AlBa<sub>2</sub>PPt<sub>6</sub> (R-3m) | DFT-PBEsol (remark: without LO-TO splitting) | highest phonon wavenumber at q = 0 (without LO–TO splitting) 422 cm⁻¹